Calculated properties

At the r²SCAN level, Ca3PdSi3 in C2/m, no. 12 shows a ρ × λ (worst axis) of 61.6 ×10⁻¹⁶ Ω m².

At the r²SCAN level, RbPtPb2 in Cmcm shows a ρ × λ (worst axis) of 48.3 ×10⁻¹⁶ Ω m².

At the r²SCAN level, Sc2HfRu3Si3 in Amm2, no. 38 shows a ρ × λ (worst axis) of 91.4 ×10⁻¹⁶ Ω m² and a spin polarization of the current of 17 %.

According to r²SCAN, CoRu5Ir6 in Immm, no. 71 has a ρ × λ (worst axis) of 10.0 ×10⁻¹⁶ Ω m².

At the r²SCAN level, ZrMnAl2 in Cmcm, no. 63 shows a ρ × λ (worst axis) of 34.7 ×10⁻¹⁶ Ω m² and a spin polarization of the current of 29 %.

At the r²SCAN level, Sc2Zr in C2/m, no. 12 shows a ρ × λ (worst axis) of 30.8 ×10⁻¹⁶ Ω m² and a spin polarization of the current of 24 %.

At the r²SCAN level, Mn2RhIr9 in P4/mmm, no. 123 shows a ρ × λ (worst axis) of 14.6 ×10⁻¹⁶ Ω m².

At the r²SCAN level, CoNi2Pt9 in P4/mmm, no. 123 shows a ρ × λ (worst axis) of 7.92 ×10⁻¹⁶ Ω m² and a spin polarization of the current of 16 %.

At the r²SCAN level, Zr4CuSnC2 in P-6m2 shows a ρ × λ (worst axis) of 24.7 ×10⁻¹⁶ Ω m².

At the r²SCAN level, TiPtZn in P-3m1, no. 164 shows a ρ × λ (worst axis) of 32.8 ×10⁻¹⁶ Ω m².

According to r²SCAN, TaFe2Ru in P4mm has a ρ × λ (worst axis) of 33.9 ×10⁻¹⁶ Ω m² and a spin polarization of the current of -13 %.

According to r²SCAN, Ti4AuZnN2 in P-6m2, no. 187 has a ρ × λ (worst axis) of 53.5 ×10⁻¹⁶ Ω m².

According to r2SCAN+rVV10, Ba2NiCu2 in R-3m, no. 166 has a ρ × λ (worst axis) of 26.1 ×10⁻¹⁶ Ω m².

At the r²SCAN level, Ca3Cd2Tl in Cmmm, no. 65 shows a ρ × λ (worst axis) of 13.6 ×10⁻¹⁶ Ω m².

At the r²SCAN level, AcC2 in I4/mmm, no. 139 shows a ρ × λ (worst axis) of 16.0 ×10⁻¹⁶ Ω m².

According to r²SCAN, YSc3C2Se2 in P3m1, no. 156 has a ρ × λ (worst axis) of 481 ×10⁻¹⁶ Ω m².

At the r²SCAN level, Fe2Co3 in I4/mmm shows a ρ × λ (worst axis) of 12.0 ×10⁻¹⁶ Ω m² and a spin polarization of the current of 76 %.

According to r²SCAN, CaCu2In in Pnma has a ρ × λ (worst axis) of 27.7 ×10⁻¹⁶ Ω m².

At the r²SCAN level, Ta2NbRh3 in Pmma, no. 51 shows a ρ × λ (worst axis) of 13.5 ×10⁻¹⁶ Ω m².

At the r²SCAN level, Sc2CoGe3 in Cm, no. 8 shows a ρ × λ (worst axis) of 28.9 ×10⁻¹⁶ Ω m².

According to r²SCAN, Zr2Sb in Pnma has a ρ × λ (worst axis) of 27.7 ×10⁻¹⁶ Ω m².

At the r²SCAN level, Cr3Mn in Immm, no. 71 shows a ρ × λ (worst axis) of 25.9 ×10⁻¹⁶ Ω m².

At the r²SCAN level, Mg2CoAuN in P4/mmm, no. 123 shows a ρ × λ (worst axis) of 43.2 ×10⁻¹⁶ Ω m².

According to r²SCAN, MgCrNi6 in P4/mmm, no. 123 has a ρ × λ (worst axis) of 26.2 ×10⁻¹⁶ Ω m² and a spin polarization of the current of 0.0 %.